DFT results

Task: estimate the DD-r2SCAN result for Rh on Ge's site in diamond-cubic Ge (Fd-3m) (in its lowest form at each charge) (remark: the spin is unsure).
Answer: (0/−) level relative to the valence band maximum 0.48 eV, pressure derivative of the (0/-1) level position above the valence-band maximum -3 meV/GPa and pressure dependence of the (0/-1) level depth below EC, d(EC − ET)/dP 52 meV/GPa

Task: estimate the r2SCAN+rVV10 with HSE06 band edges result for a W interstitial in 2H-MoTe2 (P6_3/mmc) (remark: a lower state may be missing; spin-orbit coupling matters here, and is left out; less sure for a partly filled d or f shell; a charge may not be stable).
Answer: (2+/+) level relative to the valence band maximum 0.20 eV and (2+/+) level's depth below the conduction band minimum 0.99 eV

Q: What does HSE06 give for interstitial Ru in InAl3As4 (P-43m) (an ordered alloy) (remark: a lower state may be missing; less sure for a partly filled d or f shell; a charge may not be stable; this method missed its lab check)?
A: The (0/2−) level relative to the valence band maximum is 2.02 eV and the (0/2−) level's depth below the conduction band minimum is 0.13 eV.

Q: What does HISS give for the vacancy–Ga complex (V_{O}–Ga_{Zn}) in B4 ZnO (M_tot = 0 μ_B at q = +3, M_tot = 1 μ_B at q = +2, metastable state at q = +2) (remark: one charge is never the lowest (negative U); the pair isn't bound at some charges; this method missed its lab check)?
A: The (3+/2+) level relative to the valence band maximum is 2.46 eV and the (3+/2+) level's depth below the conduction band minimum is 1.00 eV.

Q: What does HSE06 give for the N–N complex (N_{O}–N_{O}) in rhombohedral LaAlO3 (lowest-energy configuration for each charge state) (remark: not checked against measurements)?
A: The (4+/3+) level relative to the valence band maximum is 1.08 eV.

Q: What does HSE06 give for a Ti-for-B substitution in cubic BAs (remark: less sure for a partly filled d or f shell; this method missed its lab check)?
A: The (0/−) level relative to the valence band maximum is 1.33 eV and the (0/−) level's depth below the conduction band minimum is 0.50 eV.

Task: estimate the r2SCAN with HSE06 band edges result for a Mo interstitial in ordered Mg0.125Zn0.875Se (F-43m) (atomically ordered alloy) (remark: a lower state may be missing; less sure for a partly filled d or f shell; the host's gap may be too narrow).
Answer: (2+/+) level relative to the valence band maximum 1.38 eV, (2+/+) level's depth below the conduction band minimum 1.11 eV, (+/0) level relative to the valence band maximum 2.17 eV and (+/0) level's depth below the conduction band minimum 0.33 eV

Q: What does HSE06 give for an adsorbed Au atom on suspended monolayer WSe2 (2H phase) under 2% biaxial compression (remark: such values missed their lab check)?
A: The (0/−) level relative to the valence band maximum is 1.65 eV, the (0/−) level's depth below the conduction band minimum is 0.50 eV and the Fermi-level position of the 0/-1 charge-state transition, with the vacuum level as zero is -3.75 eV.

Q: What does DD-RSH-CAM give for a Nb-for-As substitution in monoclinic As2Se3 (Wyckoff position 4e, coordinated by 3 Se at 2.43 Å on average) (remark: less sure for a partly filled d or f shell)?
A: The (2+/+) level relative to the valence band maximum is 0.44 eV, the (2+/+) level's depth below the conduction band minimum is 1.72 eV, the (+/0) level relative to the valence band maximum is 0.88 eV, the (+/0) level's depth below the conduction band minimum is 1.28 eV, the (0/2−) level relative to the valence band maximum is 1.59 eV and the (0/2−) level's depth below the conduction band minimum is 0.56 eV.

Q: What does HSE06 give for the H–Be complex (H_{i}–Be_{B}) in BN (F-43m) (lowest-energy configuration for each charge state) (remark: the pair may not be bound; not checked against measurements)?
A: The (0/2−) level relative to the valence band maximum is 5.02 eV, the pressure derivative of the (0/-2) level position above the valence-band maximum is 8 meV/GPa and the pressure dependence of the (0/-2) level depth below EC, d(EC − ET)/dP is -5 meV/GPa.

Task: estimate the DD-RSH-CAM result for Se on S's site in wurtzite CdS (P63mc) (remark: a charge may not be stable).
Answer: (2+/0) level relative to the valence band maximum 0.16 eV and (2+/0) level's depth below the conduction band minimum 2.65 eV

Task: estimate the HSE06 result for the N–Hf complex (N_{O}–Hf_{In}) in bixbyite In2O3 (lowest-energy configuration for each charge state) (remark: the pair may not be bound; not checked against measurements).
Answer: (+/0) level relative to the valence band maximum 1.46 eV, pressure derivative of the (+1/0) level position above the valence-band maximum -6 meV/GPa and pressure dependence of the (+1/0) level depth below EC, d(EC − ET)/dP 43 meV/GPa

Task: estimate the DD-RSH-CAM result for interstitial Mn in ScAl7N8 (Cm) (an ordered alloy) (remark: a lower state may be missing; less sure for a partly filled d or f shell; this method missed its lab check).
Answer: (4+/3+) level relative to the valence band maximum 0.32 eV, (4+/3+) level's depth below the conduction band minimum 5.69 eV, (3+/2+) level relative to the valence band maximum 1.69 eV, (3+/2+) level's depth below the conduction band minimum 4.31 eV, (2+/−) level relative to the valence band maximum 4.63 eV and (2+/−) level's depth below the conduction band minimum 1.38 eV

Task: estimate the r2SCAN with HSE06 band edges result for a Co interstitial in Pb2ZrTiO6 (R3m) (remark: a lower state may be missing; less sure for a partly filled d or f shell; the carriers may be the host's own; a charge may not be stable; the host's gap is unsure).
Answer: (0/−) level relative to the valence band maximum 3.46 eV and (0/−) level's depth below the conduction band minimum 0.42 eV

Task: estimate the dielectric-dependent range-separated hybrid r2SCAN result for an adatom of N on free-standing monolayer ZrNCl (β) (remark: the same atoms are lower as another defect; such values missed their lab check).
Answer: (+/0) level relative to the valence band maximum 0.77 eV, (+/0) level's depth below the conduction band minimum 3.11 eV and Fermi-level position of the +1/0 charge-state transition, with the vacuum level as zero -7.20 eV

Task: estimate the PBEsol on r2SCAN geometries result for a-SiO2 with one OH per six Si and one extra Y atom (mean of per-cell minimum-energy sites) (remark: not checked against measurements; the glass is a bond-switching model).
Answer: (3+/+) level relative to the valence band maximum 1.46 eV and (+/0) level relative to the valence band maximum 4.94 eV

Q: What does r²SCAN give for W on Hf's site next to a vacancy of O in monoclinic HfO2 (P21/c) (on the O site with 3 Hf neighbours at a mean 2.08 Å, net spin 2 μB at charge +2 and 1 μB at charge +1, in a metastable form at charge +2 and +1) (remark: this method missed its lab check)?
A: The (2+/+) level relative to the valence band maximum is 2.61 eV and the (2+/+) level's depth below the conduction band minimum is 1.98 eV.

Task: estimate the HSE06 result for a Tc-for-Sn substitution in cassiterite (SnO2) (lowest-energy configuration for each charge state) (remark: not checked against measurements).
Answer: (+/0) level relative to the valence band maximum 1.53 eV, pressure derivative of the (+1/0) level position above the valence-band maximum 13 meV/GPa and pressure dependence of the (+1/0) level depth below EC, d(EC − ET)/dP 42 meV/GPa

Q: What does HSE06 give for the Ge–Ge complex (Ge_{Y}–Ge_{Y}) in bixbyite Y2O3 (lowest-energy configuration for each charge state) (remark: its two charges lie on unlike sites or axes; not checked against measurements)?
A: The (2+/0) level relative to the valence band maximum is 3.38 eV, the pressure derivative of the (+2/0) level position above the valence-band maximum is 46 meV/GPa and the pressure dependence of the (+2/0) level depth below EC, d(EC − ET)/dP is -17 meV/GPa.

Q: What does r²SCAN give for the vacancy–Si complex (V_{As}–Si_{As}) in ZB GaAs (M_tot = 1 μ_B at q = -1, M_tot = 0 μ_B at q = -2, metastable state at q = -1) (remark: one charge is never the lowest (negative U); the pair isn't bound at some charges; this method missed its lab check)?
A: The (−/2−) level relative to the valence band maximum is 0.81 eV and the (−/2−) level's depth below the conduction band minimum is 0.15 eV.

Q: What does r²SCAN give for the vacancy–N complex (V_{Zn}–N_{O}) in InGaZnO4 (P2/m) (ordered cations, at the O site with nearest neighbours 2 Ga + 2 Zn (d_avg = 1.99 Å), spin moment 2 μB in the +1 charge state and 1 μB in the 0 charge state) (remark: one charge is never the lowest (negative U); this method missed its lab check)?
A: The (+/0) level relative to the valence band maximum is 1.39 eV and the (+/0) level's depth below the conduction band minimum is 0.41 eV.

Q: What does r²SCAN give for Cl on O's site next to F on O's site in α-Al2O3 (R-3c) (in its lowest form at each charge) (remark: the pair may not be bound; its two charges lie on unlike sites or axes; not checked against measurements)?
A: The (2+/0) level relative to the valence band maximum is 6.03 eV, the pressure derivative of the (+2/0) level position above the valence-band maximum is 10 meV/GPa and the pressure dependence of the (+2/0) level depth below EC, d(EC − ET)/dP is 40 meV/GPa.

Task: estimate the r²SCAN result for a Zn-for-Al substitution in B3 AlAs (lowest-energy configuration for each charge state) (remark: not checked against measurements).
Answer: (0/−) level relative to the valence band maximum 0.08 eV, pressure derivative of the (0/-1) level position above the valence-band maximum 1 meV/GPa and pressure dependence of the (0/-1) level depth below EC, d(EC − ET)/dP -21 meV/GPa

Q: What does r2SCAN with HSE06 band edges give for a Cd-for-Dy substitution in C-type Dy2O3 (Wyckoff 8a site, 6-fold coordinated by O, mean neighbour distance 2.28 Å) (remark: a charge may not be stable; the host's gap may be too narrow; this method missed its lab check; 4f levels left out)?
A: The (−/3−) level relative to the valence band maximum is 5.35 eV and the (−/3−) level's depth below the conduction band minimum is 0.11 eV.

Q: What does DD-r2SCAN give for the Be–B complex (Be_{Ga}–B_{Ga}) in wurtzite GaN (lowest-energy configuration for each charge state) (remark: the pair may not be bound; not checked against measurements)?
A: The (0/−) level relative to the valence band maximum is 1.18 eV, the pressure derivative of the (0/-1) level position above the valence-band maximum is -23 meV/GPa and the pressure dependence of the (0/-1) level depth below EC, d(EC − ET)/dP is 61 meV/GPa.

Task: estimate the DD-RSH-CAM result for a Ta-for-Si substitution in zircon-type ZrSiO4 (remark: spin-orbit coupling matters here, and is left out; less sure for a partly filled d or f shell; a charge may not be stable; the carriers may be the host's own; this method missed its lab check).
Answer: (3−/4−) level relative to the valence band maximum 7.58 eV and (3−/4−) level's depth below the conduction band minimum 0.42 eV

Task: estimate the HSE06 result for the Y–Ge complex (Y_{Zr}–Ge_{Zr}) in monoclinic ZrO2 (P2_1/c) (lowest-energy configuration for each charge state) (remark: the pair may not be bound; its two charges lie on unlike sites or axes; not checked against measurements).
Answer: (−/3−) level relative to the valence band maximum 4.07 eV, pressure derivative of the (-1/-3) level position above the valence-band maximum 42 meV/GPa and pressure dependence of the (-1/-3) level depth below EC, d(EC − ET)/dP -45 meV/GPa

Q: What does HSE06 give for a Mn-for-B substitution in Al7BN8 (Cm) (atomically ordered alloy) (remark: less sure for a partly filled d or f shell; the host's gap may be too narrow; this method missed its lab check)?
A: The (2+/+) level relative to the valence band maximum is 0.36 eV, the (2+/+) level's depth below the conduction band minimum is 4.68 eV, the (+/0) level relative to the valence band maximum is 0.84 eV, the (+/0) level's depth below the conduction band minimum is 4.20 eV, the (0/−) level relative to the valence band maximum is 1.86 eV and the (0/−) level's depth below the conduction band minimum is 3.19 eV.

Task: estimate the DD-RSH-CAM result for an Ag-for-Al substitution in zinc-blende AlSb (remark: spin-orbit coupling matters here, and is left out; may be too deep; less sure for a partly filled d or f shell).
Answer: (−/2−) level relative to the valence band maximum 0.81 eV and (−/2−) level's depth below the conduction band minimum 0.98 eV

Task: estimate the r²SCAN result for the H–As complex (H_{i}–As_{C}) in C (Fd-3m) (M_tot = 1 μ_B at q = +1, M_tot = 0 μ_B at q = 0, metastable state at q = 0) (remark: the pair isn't bound at some charges; this method missed its lab check).
Answer: (+/0) level relative to the valence band maximum 2.25 eV and (+/0) level's depth below the conduction band minimum 2.11 eV

Q: What does DD-r2SCAN give for the H–vacancy complex (H_{i}–V_{Si}) in β-Si3N4 (M_tot = 0 μ_B at q = -1, M_tot = 1 μ_B at q = -2, metastable state at q = -2) (remark: one charge is never the lowest (negative U))?
A: The (−/2−) level relative to the valence band maximum is 2.85 eV and the (−/2−) level's depth below the conduction band minimum is 4.10 eV.

Task: estimate the r2SCAN with HSE06 band edges + a hydrogenic model with r2SCAN's band mass result for an Er-for-Zn substitution in zinc-blende ZnS (remark: the host's gap may be too narrow; this method missed its lab check; 4f levels left out).
Answer: (+/0) level relative to the valence band maximum 3.34 eV and (+/0) level's depth below the conduction band minimum 0.04 eV